Calculated properties

crystal	symmetry	case	theory	remark	result
Mn3Co4Ge	No. 139	+1.6% (100) biaxial strain, out-of-plane dimension fixed	PET-OMat-S (machine-learned potential)	-	strain energy per atom 8.673 meV atom⁻¹; average in-plane stress (σxx + σyy)/2 (tensile > 0) 7.203 GPa
LuCuO2	P63/mmc	-1% biaxial strain in the (10-10) plane	r2SCAN	-	strain energy per atom 2.691 meV atom⁻¹; average in-plane stress (σxx + σyy)/2 (tensile > 0) -3.012 GPa
InSbSeTe2	No. 12	[010] axis strained uniaxially by +3%	MACE-MPA-0+D3(BJ) (machine-learned potential)	-	strain energy per atom 3.416 meV atom⁻¹; tension-positive uniaxial stress 1.215 GPa
ordered GaP0.2As0.8	No. 119	+1.6% (001) biaxial strain, out-of-plane dimension fixed	PBEsol	-	strain energy per atom 5.611 meV atom⁻¹; average in-plane stress (σxx + σyy)/2 (tensile > 0) 2.450 GPa
MnCo4Ga3	R-3m	-2.4% biaxial strain in the (0001) plane	HISS	doubtful	strain energy per atom 10.29 meV atom⁻¹; average in-plane stress (σxx + σyy)/2 (tensile > 0) -5.538 GPa
In7N2P4As	R3m	-0.75% uniaxial strain along [11-20]	PBEsol	-	strain energy per atom 0.343 meV atom⁻¹; tension-positive uniaxial stress -0.649 GPa
ZrP2O6F2	No. 164	+3% (0001) biaxial strain, out-of-plane dimension fixed	r2SCAN+D3(BJ)	-	strain energy per atom 16.69 meV atom⁻¹; average in-plane stress (σxx + σyy)/2 (tensile > 0) 6.246 GPa
In6WO12	No. 148	-3% biaxial strain parallel to (0001)	r2SCAN	-	strain energy per atom 20.46 meV atom⁻¹; average in-plane stress (σxx + σyy)/2 (tensile > 0) -9.248 GPa
Cs2AgRhCl6	No. 164	+2% biaxial strain parallel to (10-10)	r2SCAN	-	strain energy per atom 1.686 meV atom⁻¹; average in-plane stress (σxx + σyy)/2 (tensile > 0) 0.439 GPa
Fe3Al	No. 225	+2% biaxial strain parallel to (001)	MEAM (force field)	-	strain energy per atom 6.773 meV atom⁻¹; average in-plane stress (σxx + σyy)/2 (tensile > 0) 4.529 GPa
Cu3AgCl4	No. 121	+1.6% biaxial strain parallel to (001)	r2SCAN	-	strain energy per atom 0.651 meV atom⁻¹; average in-plane stress (σxx + σyy)/2 (tensile > 0) 0.313 GPa
LaAgCdSb2	No. 156	applied [11-20]–[1-100] shear of +1.5%	SevenNet-0 (machine-learned potential)	-	strain energy per atom 0.311 meV atom⁻¹; shearing stress 0.232 GPa
ZnAl2O4 spinel	Fd-3m	-0.75% uniaxial strain along [111]	PBEsol	-	strain energy per atom 0.566 meV atom⁻¹; tension-positive uniaxial stress -2.551 GPa
MgCdSnS3	No. 156	-0.5% biaxial strain parallel to (11-20)	PBEsol	-	strain energy per atom 0.396 meV atom⁻¹; average in-plane stress (σxx + σyy)/2 (tensile > 0) -0.625 GPa
ordered Mg0.5Zn0.5S	No. 122	uniaxial ε_[110] = +3%, ε⊥ = 0	PET-OMat-S (machine-learned potential)	-	strain energy per atom 5.866 meV atom⁻¹; tension-positive uniaxial stress 2.842 GPa
zinc-blende BeS	No. 216	+1% biaxial strain parallel to (111)	r2SCAN+D3(BJ)	-	strain energy per atom 1.874 meV atom⁻¹; average in-plane stress (σxx + σyy)/2 (tensile > 0) 2.370 GPa
ordered Sn0.5Ge0.125Si0.375	No. 160	applied [1-100]–[0001] shear of +4.5%	HSE06	-	strain energy per atom 5.772 meV atom⁻¹; shearing stress 1.494 GPa
PdPbF6	R-3	+1% biaxial strain in the (0001) plane	PET-MAD-S 1.6+D3(BJ) (machine-learned potential)	-	strain energy per atom 0.386 meV atom⁻¹; average in-plane stress (σxx + σyy)/2 (tensile > 0) 0.392 GPa
VCoGe	P63/mmc	-0.8% biaxial strain in the (0001) plane	PBEsol	-	strain energy per atom 2.243 meV atom⁻¹; average in-plane stress (σxx + σyy)/2 (tensile > 0) -3.612 GPa
HgP2	No. 33	uniaxial ε_[001] = +1.5%, ε⊥ = 0	r2SCAN+D4+SOC	-	strain energy per atom 1.577 meV atom⁻¹; tension-positive uniaxial stress 1.482 GPa
Sr4SbTe2Cl	No. 139	+2.4% (100) biaxial strain, out-of-plane dimension fixed	r2SCAN	-	strain energy per atom 9.514 meV atom⁻¹; average in-plane stress (σxx + σyy)/2 (tensile > 0) 1.622 GPa
ordered InP0.5As0.5	No. 156	+2.4% (0001) biaxial strain, out-of-plane dimension fixed	PBEsol	-	strain energy per atom 13.02 meV atom⁻¹; average in-plane stress (σxx + σyy)/2 (tensile > 0) 3.099 GPa
zinc-blende InSb	No. 216	+4.5% biaxial strain parallel to (111)	r2SCAN	-	strain energy per atom 36.85 meV atom⁻¹; average in-plane stress (σxx + σyy)/2 (tensile > 0) 3.506 GPa
Mg2AgGaTe4	No. 121	[001] axis strained uniaxially by +4.5%	r2SCAN+SOC	-	strain energy per atom 5.436 meV atom⁻¹; tension-positive uniaxial stress 1.279 GPa
LiScPtSn	No. 216	+1% biaxial strain parallel to (001)	TPSS	-	strain energy per atom 1.308 meV atom⁻¹; average in-plane stress (σxx + σyy)/2 (tensile > 0) 1.396 GPa
Cs3PS3	No. 160	[1-100] axis strained uniaxially by -0.75%	r2SCAN	-	strain energy per atom 0.089 meV atom⁻¹; tension-positive uniaxial stress -0.115 GPa
NaHS	No. 87	+2.4% (001) biaxial strain, out-of-plane dimension fixed	r2SCAN	-	strain energy per atom 2.408 meV atom⁻¹; average in-plane stress (σxx + σyy)/2 (tensile > 0) 0.835 GPa
ordered In0.25Ga0.75Te0.5Se0.5	No. 160	-1% biaxial strain parallel to (0001)	PET-OMat-S+D3(BJ) (machine-learned potential)	-	strain energy per atom 1.418 meV atom⁻¹; average in-plane stress (σxx + σyy)/2 (tensile > 0) -0.861 GPa
CuAu-ordered CuInS2	No. 115	+3% (100) biaxial strain, out-of-plane dimension fixed	BEEF-vdW	-	strain energy per atom 15.69 meV atom⁻¹; average in-plane stress (σxx + σyy)/2 (tensile > 0) 3.634 GPa
ordered In0.25Ga0.5Al0.25P	No. 115	+1% (001) biaxial strain, out-of-plane dimension fixed	optB86b-vdW	-	strain energy per atom 2.226 meV atom⁻¹; average in-plane stress (σxx + σyy)/2 (tensile > 0) 1.647 GPa
ZrAgGa2	No. 123	+3% biaxial strain parallel to (001)	HSE06	doubtful	strain energy per atom 15.12 meV atom⁻¹
Hg2Zn4S3Se3	No. 156	[0001] axis strained uniaxially by +2%	PET-OMAD-S (machine-learned potential)	-	strain energy per atom 2.595 meV atom⁻¹; tension-positive uniaxial stress 1.831 GPa